Calculated properties

Compound, Space group, Case, Functional, Remark, Result
wurtzite AlN, "P63mc, #186", "Sc-on-Al substitution paired with a Li-on-Al substitution, charge +1, spin 3/2, about Cs symmetry, nucleus: N with 3 Al at 1.89 to 1.92 Å and 1 Li at 2.07 Å, 3.53 Å from the atom with the most spin, mean of 2 alike", HSE06, -, a_iso(¹⁴N) 6.35 MHz; dipolar hyperfine coupling T of ¹⁴N (A∥ = A_iso + 2T) 11.2 MHz; ¹⁴N NQCC 5.34 MHz; EFG asymmetry parameter η 0.01; net unpaired spin inside the atomic Voronoi polyhedron 0.717 electrons; s-projected spin magnetization within the atom's PAW sphere 0.016 electrons
"first transition state in the aqueous cleavage of the Ga-O bond of Ga(OH)2(H2O)-OSn(OH)3 (a cluster model of an oxide of In, Ga, Zn or Sn, such as IGZO or ITO) by oxalic acid", -, "3 further explicit waters, etchant at 1 mol/L, a path on which the metal first binds the new group; at this point: Ga-O forms", B3LYP-D4/C-PCM, -, imaginary frequency (absolute value) 78 cm-1; forming Ga–O bond distance 2.566 Å
RuO2, "P42/mnm, #136", "He interstitial migration, at 1 bar He, parallel to [001] (fastest direction), dilute-solution model ignoring compound formation", PBEsol + harmonic transition-state theory on rescaled r2SCAN geometries and vibrations, "not checked against measurements; run without spin, though r2SCAN would give the crystal moments; rough, as the barrier is comparable to kT", log10 permeability in atoms/(m·s) at 100 °C -14.2; log10 permeability in atoms/(m·s) at 400 °C -0.8; log10 permeability in atoms/(m·s) at 800 °C 5.3
hydroxylated (001) surface of monoclinic HfO2 with 7.6 bridging OH groups per nm², -, "band of the antisymmetric Hf-O stretch of OH bonded to two Hf (4 modes per cell) at the reacting site after the step O-H* + MoO2Cl2 → O-MoO2Cl* + HCl, 1.1 nm² surface cell", rev-vdW-DF2, "such values missed their lab check in r2SCAN+rVV10; the product may have lower forms; less sure, as it couples to atoms that were held", intensity-weighted band centre (harmonic) 509 cm-1